Simulation summary

Compound & Symmetry & Method & Remark & Result \\
\hline
Zr$_3$TiS$_8$ & R-3m, #166 & r2SCAN+rVV10 & - & average phonon frequency of the Zr atoms 151 cm-1; average phonon frequency of the Ti atoms 189 cm-1; average phonon frequency of the S atoms 249 cm-1 \\
C$_{12}$H$_{26}$N$_6$O$_8$ & P-1, #2 & r2SCAN+rVV10 & has imaginary modes; without LO-TO splitting & ω$_{max}$(Γ) 3573 cm-1 \\